DFT-r2SCAN run on 4H-SiC:Mg (P63mc, [Mg] = 1.3×10²¹ cm⁻³, 2.78% of Si sites), periodic array of neutral dopants, site beside 4 C (quasi-cubic), at the undoped r2SCAN lattice, a competing form, moved to the site beside 4 C (hexagonal), site symmetry 3m (remark: not checked against measurements) finished: energy above the ground-state defect configuration with 3m site symmetry = 0.06 eV, mean nearest-neighbour distance of magnesium = 2.094 Å, length of the shortest bond to magnesium = 2.093 Å, largest first-shell Mg–neighbor separation = 2.098 Å, distance of Mg from the ideal lattice position = 0.00 Å, total magnetic moment per dopant = 2 μB